DFT results

r²SCAN run on FePt2Mn6 (No. 12) (remark: not the ground state) finished: ΔE_f = -0.18 eV atom⁻¹
MACE-MPA-0+D3(BJ) (machine-learned potential) run on BaLa2Nb2O9 (No. 139) finished: ΔE_f = -3.21 eV atom⁻¹
MACE-MPA-0 (machine-learned potential) run on InBiSi2O7 (C2) finished: ΔE_f = -2.34 eV atom⁻¹
SevenNet-0 (machine-learned potential) run on V6MnRu (No. 123) finished: ΔE_f = -0.21 eV atom⁻¹
RPA@r2SCAN run on HfZrSiO6 (No. 107) finished: ΔE_f = -2.89 eV atom⁻¹
PBEsol run on Cs2TiClBr5 (No. 107) finished: ΔE_f = -1.74 eV atom⁻¹
LDA run on In3Al3As4Sb2 (No. 8) (remark: doubtful: it includes the strain energy of another functional's geometry) finished: ΔE_f = -0.24 eV atom⁻¹
LDA run on Pt2Cu3Au3 (No. 6), Pm ordered phase, 33% dissimilar pairs (remark: doubtful: it includes the strain energy of another functional's geometry) finished: ΔE_f = 0.01 eV atom⁻¹
WC run on ScSnN2 (No. 123) (remark: doubtful: it includes the strain energy of another functional's geometry) finished: ΔE_f = -0.91 eV atom⁻¹
PBEsol run on NaAg3HfS4 (No. 46) finished: ΔE_f = -0.68 eV atom⁻¹
rev-vdW-DF2 run on BaAg2ZnSn (Imm2) (remark: doubtful: it includes the strain energy of another functional's geometry) finished: ΔE_f = -0.29 eV atom⁻¹
r2SCAN+rVV10+SOC run on MgIr2Sn2 (No. 59) finished: ΔE_f = -0.34 eV atom⁻¹
GAM run on LiAgNaTaTe4 (No. 16) (remark: doubtful: it includes the strain energy of another functional's geometry) finished: ΔE_f = -0.30 eV atom⁻¹
r²SCAN run on CaLa2SnO6 (No. 148) finished: ΔE_f = -3.14 eV atom⁻¹
PBEsol run on Ga6AlSb3As4 (No. 44) finished: ΔE_f = -0.22 eV atom⁻¹
LDA run on LuPt2Al2 (No. 129) (remark: doubtful: it includes the strain energy of another functional's geometry) finished: ΔE_f = -1.05 eV atom⁻¹
r2SCAN+D3(BJ) run on Cs2AuAs (No. 63) finished: ΔE_f = -0.61 eV atom⁻¹
SevenNet-0 (machine-learned potential) run on Ta2Ru4CoNi (No. 123) finished: ΔE_f = -0.18 eV atom⁻¹
r²SCAN run on Pb4HgTe5 (No. 12) finished: ΔE_f = -0.40 eV atom⁻¹
PBEsol run on Sr3SnS4 (No. 221) finished: ΔE_f = -1.76 eV atom⁻¹
rVV10 run on Ti4AlN4 (I4/m) (remark: doubtful: it includes the strain energy of another functional's geometry) finished: ΔE_f = -1.41 eV atom⁻¹
r2SCAN+rVV10 run on In4Te2SeS (No. 160) finished: ΔE_f = -0.54 eV atom⁻¹
r²SCAN run on In7N2P2Sb3 (No. 160) finished: ΔE_f = 0.03 eV atom⁻¹
SevenNet-0 (machine-learned potential) run on NbNi7 (No. 225) finished: ΔE_f = -0.15 eV atom⁻¹
PET-OMat-S (machine-learned potential) run on KAg2TlSe2 (No. 164) finished: ΔE_f = -0.48 eV atom⁻¹
rev-vdW-DF2 run on GaAl5N5Sb (No. 156) finished: ΔE_f = -1.21 eV atom⁻¹
rev-vdW-DF2 run on ZrS2O8 (No. 12) finished: ΔE_f = -1.91 eV atom⁻¹ [measured: ZrS2O8 (Pnma): formation enthalpy = -2217.1 kJ/mol (298 K)]
PBEsol run on FeSbO4 (I41md), spins ferromagnetic finished: ΔE_f = -1.41 eV atom⁻¹
r²SCAN run on LaVO4 (I41/a) finished: ΔE_f = -3.32 eV atom⁻¹
r²SCAN run on K3BAs2 (No. 15) finished: ΔE_f = -0.51 eV atom⁻¹
PET-OMat-S (machine-learned potential) run on Ti6RuTeSe (No. 174) finished: ΔE_f = -0.52 eV atom⁻¹
SG4 run on WAu5 (No. 189) (remark: doubtful: it includes the strain energy of another functional's geometry) finished: ΔE_f = 0.26 eV atom⁻¹